Cu5SnSi (space group P4/mmm) by PBEsol+D3 -> electronic density of states near the Fermi level (within about 0.2 eV) 0.292 states/eV per atom